Simulation summary

orthorhombic In3P2As (Imm2) by PBEsol0 → calculated bandgap energy 1.52 eV